Computed values

[DFT (r2SCAN)] Li2CaCO4 (space group I-42m): total magnetic moment per atom = 0.00 μB/atom
[DFT (r2SCAN)] ZrTcSi (space group P-62m): D_calc = 7.51 g/cc, cohesive energy = 6.49 eV per atom, density of states at the Fermi level = 0.296 per eV per atom
[PBEsol+DMFT at 600 K, paramagnetic] brunogeierite (iron orthogermanate), double counting: following, kelvin: 600: Eg (DMFT, paramagnetic) = 1.7 eV, largest persistent on-site moment along one axis in the paramagnetic DMFT solution = 3.9 μB, max. local √⟨m_z²⟩ (DMFT) = 3.88 μB [measured: Fe2GeO4 (spinel, Fd-3m): optical gap = 2.3 eV (single crystal, approximate, optical absorption edge)]
[DFT (r2SCAN)] Fe6SiP2 (space group P-62m): heat of formation = -0.24 eV per atom
[r2SCAN+rVV10] CdAsP (space group P4122): total magnetic moment per atom = 0.00 μB/atom
[r2SCAN+U] AgMoF8 (space group P4/n): heat of formation = -2.14 eV per atom
[DFT (r2SCAN)] GdPt6Tl (space group Fm-3m): largest atom-resolved magnetic moment = 7.00 μB, saturation magnetic polarisation Js = 0.60 T, magnitude of the spin polarization at the Fermi level = 2 %, lowest energy among non-FM spin configurations, referenced to FM = 5 meV per magnetic atom
[DFT (r2SCAN)] Li4ZnIrO6 (space group C2/m): D_calc = 5.95 g/cc, formation energy with respect to competing phases = 28 meV/atom, cohesive energy = 4.32 eV per atom
[r2SCAN+rVV10] HgAu2SnSe4 (space group Pc): calculated band gap = 1.28 eV
[DFT-PBE] magnesium telluride (space group P42/mnm): D_calc = 3.50 g/cc, formation energy with respect to competing phases = 27 meV/atom, cohesive energy = 2.81 eV per atom [measured: MgTe (phase not stated): cohesive energy = 571 kJ/mol (heats of formation); MgTe (wurtzite, P63mc): density = 3.85 g/cm³]
[r2SCAN+rVV10] LaVI6 (space group R3): D_calc = 4.88 g/cc, formation energy with respect to competing phases = 67 meV/atom, cohesive energy = 3.40 eV per atom
[hybrid DFT (HSE06)] Al3BC3 (space group P63): calculated lowest direct bandgap = 2.51 eV
[r2SCAN+rVV10] Rb5OI2Br (space group P4/mmm): heat of formation = -1.58 eV per atom
[r2SCANh] Li4Cu2Se3 (space group P-3m1): cell volume per atom = 16.8 Å3/atom
[DFT-PBE] ZrOsP (space group Pnma): compression modulus = 228 GPa
[DFT (r2SCAN)] CuFe3O6 (space group R3): D_calc = 5.54 g/cc, formation energy with respect to competing phases = 15 meV/atom, cohesive energy = 4.90 eV per atom
[DFT (r2SCAN)] LiMgIrO4 (space group Imma): total magnetic moment per atom = 0.00 μB/atom
[r2SCAN+D4 with independent particles and HSE06's gap] Sb2Te2Se (space group R3m), gap: HSE06, wavelength: 589, thickness: 500: ε∞ (IPA) = 35.49
[HSEsol] Ca2AsCl (space group R-3m): calculated lowest direct bandgap = 2.09 eV, D_calc = 3.04 g/cc, formation energy with respect to competing phases = 24 meV/atom
[DFT (r2SCAN)] strontium tetraborate (space group Fmm2): heat of formation = -2.75 eV per atom [measured: SrB4O7 (orthorhombic, Pmn21): formation enthalpy = -3332.6 kJ/mol (298 K)]
[DFT (r2SCAN)] CoCu2Be2 (space group P4/mmm): D_calc = 7.14 g/cc, formation energy with respect to competing phases = 11 meV/atom, cohesive energy = 4.18 eV per atom, density of states at the Fermi level = 0.25 per eV per atom
[DD-RSH-CAM with spin-orbit coupling] K2Ga2GeAs4 (space group Ibam): calculated band gap = 1.41 eV
[DFT (r2SCAN)] La2InSn2 (space group Immm): cell volume per atom = 30.3 Å3/atom
[DFT (r2SCAN)] NiAuIn2 (space group P-3m1): shear modulus = 26.9 GPa, Young's modulus (Y) = 74 GPa